DFT results

AM05 run on LaAlF6 in R-3 finished: elastic constant C12 = 25.09 GPa, elastic constant C13 = 56.54 GPa
DFT-PBEsol run on Mn2FeGa in F-43m (remark: doubtful) finished: elastic constant C12 = 166.7 GPa, elastic constant C44 = 133.0 GPa, maximum site-projected spin moment = 2.530 μ_B, Hill-averaged Poisson ratio = 0.327
DFT-PBEsol run on Fe2GaC in C2/m (remark: not the ground state; doubtful: it relaxed to a cell whose proportions differ from the given one's by over 8%) finished: elastic constant C12 = 150.1 GPa, elastic constant C13 = 167.8 GPa, elastic constant C33 = 281.6 GPa, elastic constant C44 = 57.64 GPa, maximum site-projected spin moment = 0.854 μ_B, Hill-averaged Poisson ratio = 0.367
DFT-PBEsol run on HfCo3 in Pm-3m finished: elastic constant C12 = 168.1 GPa, elastic constant C44 = 115.2 GPa, maximum site-projected spin moment = 0.994 μ_B, Hill-averaged Poisson ratio = 0.322, v_L (polycrystal) = 5.084 km/s, polycrystalline transverse sound velocity = 2.606 km/s
DFT-PBEsol run on Ir2FeNi in I-4m2 finished: elastic constant C12 = 209.8 GPa, elastic constant C13 = 210.5 GPa, elastic constant C33 = 466.9 GPa, elastic constant C44 = 177.6 GPa, maximum site-projected spin moment = 2.274 μ_B, Hill-averaged Poisson ratio = 0.283
DFT-PBEsol run on GdNiO3 (gadolinium nickelate) in R-3c finished: elastic constant C12 = 181.9 GPa, elastic constant C13 = 141.8 GPa, elastic constant C33 = 285.4 GPa, elastic constant C44 = 74.47 GPa, Hill-averaged Poisson ratio = 0.344, v_L (polycrystal) = 5.915 km/s
DFT-PBEsol run on MnFeGa2 in Fm-3m finished: elastic constant C12 = 162.3 GPa, elastic constant C44 = 96.19 GPa, maximum site-projected spin moment = 2.268 μ_B, Hill-averaged Poisson ratio = 0.386
DFT-PBEsol run on CrMn2Ga in Fm-3m (remark: doubtful) finished: elastic constant C12 = 180.2 GPa, elastic constant C44 = 123.7 GPa, maximum site-projected spin moment = 0.935 μ_B, Hill-averaged Poisson ratio = 0.312, v_L (polycrystal) = 6.447 km/s, polycrystalline transverse sound velocity = 3.367 km/s
DFT-PBEsol run on CoPdNi2 in R3m finished: elastic constant C12 = 164.7 GPa, elastic constant C13 = 137.9 GPa, elastic constant C33 = 379.6 GPa, elastic constant C44 = 75.45 GPa, maximum site-projected spin moment = 1.843 μ_B, Hill-averaged Poisson ratio = 0.319
DFT-r2SCAN run on Mn2FeZn in P4/mmm (remark: doubtful: it relaxed to a cell whose proportions differ from the given one's by over 8%) finished: elastic constant C12 = 81.10 GPa, elastic constant C13 = 95.51 GPa, elastic constant C33 = 180.4 GPa, elastic constant C44 = 104.3 GPa, maximum site-projected spin moment = 3.708 μ_B, Hill-averaged Poisson ratio = 0.242
DFT-PBEsol run on FePtCu2 in P4mm finished: elastic constant C12 = 104.4 GPa, elastic constant C13 = 167.0 GPa, elastic constant C33 = 220.2 GPa, elastic constant C44 = 119.9 GPa, maximum site-projected spin moment = 2.732 μ_B, Hill-averaged Poisson ratio = 0.319
DFT-PBEsol run on VRuIrGa in F-43m finished: elastic constant C12 = 234.6 GPa, elastic constant C44 = 110.7 GPa, maximum site-projected spin moment = 0.876 μ_B, Hill-averaged Poisson ratio = 0.370, v_L (polycrystal) = 5.316 km/s, polycrystalline transverse sound velocity = 2.417 km/s
DFT-PBEsol run on WIrTiAl in F-43m finished: elastic constant C12 = 202.3 GPa, elastic constant C44 = 115.9 GPa, maximum site-projected spin moment = 0.300 μ_B, Hill-averaged Poisson ratio = 0.357, v_L (polycrystal) = 5.031 km/s, polycrystalline transverse sound velocity = 2.374 km/s
DFT-PBEsol run on TiNbMn2 in P4/mmm finished: elastic constant C12 = 119.6 GPa, elastic constant C13 = 120.7 GPa, elastic constant C33 = 403.7 GPa, elastic constant C44 = 60.25 GPa, maximum site-projected spin moment = 0.278 μ_B, Hill-averaged Poisson ratio = 0.324
DFT-PBEsol run on PtNi2Zn in I-4m2 finished: elastic constant C12 = 179.7 GPa, elastic constant C13 = 186.8 GPa, elastic constant C33 = 269.1 GPa, elastic constant C44 = 102.1 GPa, maximum site-projected spin moment = 0.549 μ_B, Hill-averaged Poisson ratio = 0.350
DFT-PBEsol run on Gd5AsSb4 in I4/mmm finished: elastic constant C12 = 64.62 GPa, elastic constant C13 = 14.82 GPa, elastic constant C33 = 163.9 GPa, elastic constant C44 = 22.32 GPa, Hill-averaged Poisson ratio = 0.256, v_L (polycrystal) = 3.791 km/s
DFT-PBEsol run on FeCo2Pd in P4mm finished: elastic constant C12 = 85.18 GPa, elastic constant C13 = 182.6 GPa, elastic constant C33 = 289.2 GPa, elastic constant C44 = 123.8 GPa, maximum site-projected spin moment = 2.769 μ_B, Hill-averaged Poisson ratio = 0.311
DFT-PBEsol run on Zr2Co in I4/mmm finished: elastic constant C12 = 100.7 GPa, elastic constant C13 = 94.93 GPa, elastic constant C33 = 170.4 GPa, elastic constant C44 = 43.17 GPa, maximum site-projected spin moment = 0.529 μ_B, Hill-averaged Poisson ratio = 0.348
DFT-PBEsol run on MnPdNi2 in P4/mmm finished: elastic constant C12 = 148.9 GPa, elastic constant C13 = 153.7 GPa, elastic constant C33 = 266.6 GPa, elastic constant C44 = 134.9 GPa, maximum site-projected spin moment = 3.376 μ_B, Hill-averaged Poisson ratio = 0.286
DFT-PBEsol run on Sm2ZnGa in P4/mmm finished: elastic constant C12 = 35.52 GPa, elastic constant C13 = 37.83 GPa, elastic constant C33 = 63.05 GPa, elastic constant C44 = 43.41 GPa, maximum site-projected spin moment = 5.647 μ_B, Hill-averaged Poisson ratio = 0.253
DFT-PBEsol run on TiCoNiAl in F-43m finished: elastic constant C12 = 166.6 GPa, elastic constant C44 = 112.9 GPa, maximum site-projected spin moment = 0.122 μ_B, Hill-averaged Poisson ratio = 0.334, v_L (polycrystal) = 6.575 km/s, polycrystalline transverse sound velocity = 3.280 km/s
DFT-PBEsol run on MnIn2 in P4/mmm finished: elastic constant C12 = 9.65 GPa, elastic constant C13 = 45.59 GPa, elastic constant C33 = 213.1 GPa, elastic constant C44 = 41.25 GPa, maximum site-projected spin moment = 2.408 μ_B, Hill-averaged Poisson ratio = 0.248
DFT-PBEsol run on TaIrCoNi in I-4m2 finished: elastic constant C12 = 221.0 GPa, elastic constant C13 = 233.7 GPa, elastic constant C33 = 371.8 GPa, elastic constant C44 = 138.6 GPa, maximum site-projected spin moment = 0.640 μ_B, Hill-averaged Poisson ratio = 0.325